First-principles data

O adsorbed on clean GaAs(110), coverage 17.7 nm⁻², A = 1.35 nm² per surface cell
functional: r2SCAN+rVV10
remark: a rebuilt layer, which a real surface needn't reach; from a provisional projection
ICOHP_avg,before of retained Ga–As back bonds for surface Ga that ends up bonded to 1 added O: -4.90 eV
average Ga-As back-bond ICOHP after surface modification (unbroken bonds, surface Ga with 1 added O): -4.88 eV